{"formula": "La5AgZn4", "sg": "P4/mmm", "xc": "PET-OMat-S (machine-learned potential)", "shear modulus (Hill average) [GPa]": 19.16, "Young's modulus (Hill average) [GPa]": 50.22, "elastic constant C11 [GPa]": 59.16, "elastic constant C12 [GPa]": 38.53, "elastic constant C13 [GPa]": 37.52, "elastic constant C33 [GPa]": 53.35}
{"formula": "KNaBeGeCl6", "sg": "R3", "xc": "r2SCAN", "shear modulus (Hill average) [GPa]": 4.81, "Young's modulus (Hill average) [GPa]": 13.05, "elastic constant C11 [GPa]": 24.75, "elastic constant C12 [GPa]": 13.21, "elastic constant C13 [GPa]": 12.02, "elastic constant C33 [GPa]": 15.88}
{"formula": "Ga2AlP2Sb", "sg": "Imm2", "xc": "PBEsol", "shear modulus (Hill average) [GPa]": 41.92, "Young's modulus (Hill average) [GPa]": 105.2, "Poisson's ratio (Hill average)": 0.255, "Vickers hardness (empirical estimate) [GPa]": 6.330, "longitudinal speed of sound in a polycrystal [km/s]": 5.470}
{"formula": "Mo12SnPb3", "sg": "Fm-3", "xc": "PET-OMat-S (machine-learned potential)", "shear modulus (Hill average) [GPa]": 87.55, "Young's modulus (Hill average) [GPa]": 228.2, "highest zone-centre vibration of the computed cell [cm⁻¹]": 237.9, "energy of mixing from Mo3Sn and Mo3Pb in the Pm-3n structure [meV/atom]": 0.625, "Poisson's ratio (Hill average)": 0.303, "longitudinal speed of sound in a polycrystal [km/s]": 5.201}
{"formula": "Y6GaTe5", "sg": "C2/m", "xc": "PET-OMat-S (machine-learned potential)", "shear modulus (Hill average) [GPa]": 26.68, "Young's modulus (Hill average) [GPa]": 68.74, "Poisson's ratio (Hill average)": 0.288, "longitudinal speed of sound in a polycrystal [km/s]": 3.901, "transverse speed of sound in a polycrystal [km/s]": 2.128, "elastic Debye temperature [K]": 229.6}
{"formula": "Cs3Bi3S3TeSe2", "sg": "Cm", "xc": "MACE-MPA-0 (machine-learned potential)", "shear modulus (Hill average) [GPa]": 15.81, "Young's modulus (Hill average) [GPa]": 40.47, "highest zone-centre vibration of the computed cell [cm⁻¹]": 214.3, "energy of mixing from CsBiSTe and CsBiSSe in the R3m structure [meV/atom]": 6.197, "Poisson's ratio (Hill average)": 0.280, "longitudinal speed of sound in a polycrystal [km/s]": 3.030}
{"formula": "Rh2ZnIn5", "sg": "P4_2/m", "xc": "PET-OMAD-S (machine-learned potential)", "shear modulus (Hill average) [GPa]": 41.74, "Young's modulus (Hill average) [GPa]": 108.8, "elastic constant C11 [GPa]": 147.5, "elastic constant C12 [GPa]": 64.62, "elastic constant C13 [GPa]": 74.46, "elastic constant C33 [GPa]": 112.2}
{"formula": "Ca2Cu3Zn", "sg": "P6_3/mmc", "xc": "MACE-MPA-0 (machine-learned potential)", "shear modulus (Hill average) [GPa]": 25.39, "Young's modulus (Hill average) [GPa]": 66.02, "elastic constant C11 [GPa]": 89.52, "elastic constant C12 [GPa]": 38.08, "elastic constant C13 [GPa]": 35.26, "elastic constant C33 [GPa]": 99.47}
{"formula": "Ag5SnSe6", "sg": "C2/m", "xc": "PET-OMat-S (machine-learned potential)", "shear modulus (Hill average) [GPa]": 10.07, "Young's modulus (Hill average) [GPa]": 28.17, "Poisson's ratio (Hill average)": 0.398, "longitudinal speed of sound in a polycrystal [km/s]": 2.908, "transverse speed of sound in a polycrystal [km/s]": 1.197, "elastic Debye temperature [K]": 143.3}
{"formula": "In2GaBP4", "sg": "Pmm2", "xc": "PET-OMAD-S (machine-learned potential)", "shear modulus (Hill average) [GPa]": 41.64, "Young's modulus (Hill average) [GPa]": 106.8, "energy of mixing from Ga3BP4 and In3BP4 in the Pmm2 structure [meV/atom]": 29.96, "Poisson's ratio (Hill average)": 0.282, "Vickers hardness (empirical estimate) [GPa]": 6.288, "longitudinal speed of sound in a polycrystal [km/s]": 5.524}
{"formula": "FeRuCo6Ni6", "sg": "Amm2", "xc": "SevenNet-0 (machine-learned potential)", "shear modulus (Hill average) [GPa]": 55.81, "Young's modulus (Hill average) [GPa]": 153.5, "highest zone-centre vibration of the computed cell [cm⁻¹]": 263.8, "energy of mixing from RuCo3Ni3 and FeCo3Ni3 in the I4mm structure [meV/atom]": -13.31, "Poisson's ratio (Hill average)": 0.375, "longitudinal speed of sound in a polycrystal [km/s]": 5.509}
{"formula": "Ta2NbCN2", "sg": "P3m1", "xc": "PET-OMat-S (machine-learned potential)", "shear modulus (Hill average) [GPa]": 192.0, "Young's modulus (Hill average) [GPa]": 477.9, "elastic constant C11 [GPa]": 553.4, "elastic constant C12 [GPa]": 162.4, "elastic constant C13 [GPa]": 170.2, "elastic constant C33 [GPa]": 714.4}
{"formula": "Cs4MgP2", "sg": "R-3m", "xc": "PET-OMAD-S+D3(BJ) (machine-learned potential)", "shear modulus (Hill average) [GPa]": 6.29, "Young's modulus (Hill average) [GPa]": 16.63, "elastic constant C11 [GPa]": 25.50, "elastic constant C12 [GPa]": 10.51, "elastic constant C13 [GPa]": 9.04, "elastic constant C33 [GPa]": 31.61}
{"formula": "Cd3ZnSTe3", "sg": "R3m", "xc": "PBEsol", "shear modulus (Hill average) [GPa]": 16.62, "Young's modulus (Hill average) [GPa]": 44.54, "elastic constant C11 [GPa]": 72.13, "elastic constant C12 [GPa]": 33.78, "elastic constant C13 [GPa]": 31.44}
{"formula": "TiCo5", "sg": "Cmmm", "xc": "MEAM (force field)", "remark": "doubtful: it relaxed to a cell whose proportions differ from the given one's by over 8%", "shear modulus (Hill average) [GPa]": 78.91, "Young's modulus (Hill average) [GPa]": 208.3, "Poisson's ratio (Hill average)": 0.320, "longitudinal speed of sound in a polycrystal [km/s]": 6.006, "transverse speed of sound in a polycrystal [km/s]": 3.089, "elastic Debye temperature [K]": 456.8}
{"formula": "ScPtNiGa", "sg": "P-6m2", "xc": "MACE-MPA-0 (machine-learned potential)", "shear modulus (Hill average) [GPa]": 50.75, "Young's modulus (Hill average) [GPa]": 134.7, "elastic constant C11 [GPa]": 199.8, "elastic constant C12 [GPa]": 108.7, "elastic constant C13 [GPa]": 85.50, "elastic constant C33 [GPa]": 206.4}